{"compound": "Zr2TiN3", "space_group": "I4/mmm", "method": "DFT-PBE", "electronic density of states near the Fermi level (within about 0.4 eV) [states/eV per atom]": 0.396}